ωB97M-V/C-PCM//B3LYP-D4 predicts that Ge-N bond breaking by aqueous HCl etchant on surface-oxidized Ge nitride (surface cluster model GeF₃-NHGe(OH)₃) (microsolvated by 3 additional H2O, c(preassociated etchant) = 1 mol/L, associative path) (remark: this method missed its lab check; the change with temperature is unreliable; rough, as its top isn't a saddle) has a log10 k (Eyring, per bond, k in s⁻¹, 80 °C, 1 M preassociated etchant) of 4.8. optB88-vdW//rev-vdW-DF2 gives the reaction Al(Me-amd)(C2H5)2* → Al(C2H5)2* + Me-amd* on Al/Cu-terminated η2-CuAl(001) (axes b < c < a) (Me-amd: N,N'-dimethylacetamidinate) (remark: this method puts whole depositions too far uphill) a reaction energy for separately adsorbed reactants and products of -0.12 eV.